First-principles data

When substitutional Ru on the In site (site 1 of 7) in In$_7$P$_5$Sb$_2$ (P1) (1 of 14 replaced) is calculated with mBEEF, the computed HOMO-LUMO energy gap ΔE$_{HL}$ is 0.000 eV.
We ran rVV10 on Sr$_2$GeAsSb (P$\bar{1}$) (remark: doubtful: it includes the strain energy of another functional's geometry) and found that its E$_f$ is -0.74 eV atom⁻¹.
When the (100) face of Ir$_3$Co (Imm2) (thickness t = 8.1 Å) is calculated with HSE06, the average DOS within approximately ±0.2 eV of the Fermi level is 0.514 states/eV per atom, the spin polarisation in the vicinity of the Fermi level is -10.76 % and the largest single-site spin moment (m$_{max}$) is 2.477 μ_B.
We ran PET-OMAD-S (machine-learned potential) on LaIrPtSi$_2$ (P4/nmm) and found that its E$_f$ is -1.14 eV atom⁻¹.
When Hf6N5 (C2/m) is calculated with PET-MAD-S 1.6 (machine-learned potential), the polycrystalline shear modulus in the Voigt-Reuss-Hill approximation is 137.0 GPa, the Young's modulus E in the Hill approximation is 340.3 GPa, the isotropic Poisson ratio (VRH) is 0.242, the longitudinal wave velocity of the polycrystalline aggregate is 5.426 km s⁻¹, the polycrystalline transverse sound velocity is 3.166 km s⁻¹ and the Debye temperature from elastic constants is 449.2 K.
We ran HSE06 on the (110) face of ordered Ta$_{0.25}$Nb$_{0.75}$Ru (P4/mmm) (thickness t = 4.3 Å) and found that its average DOS within approximately ±0.2 eV of the Fermi level is 0.706 states/eV per atom.
When CsRbCuAuCl$_6$ (I$\bar{4}$m2) is calculated with LC-ωPBE, the threshold energy for strong absorption (10 per micrometer) is 5.758 eV, the power reflection coefficient at 589 nm is 11.59 %, the refractive index at 589 nm is 2.032, the k (589 nm) is 0.000, the refractive index at 193 nm is 2.897 and the k (193 nm) is 1.864.
We ran r2SCAN on Sn substituting for Zn in Zn2SiO4 (I-42d) (1 in 8) and found that its substitution energy E$_{sub}$ is 2.31 eV.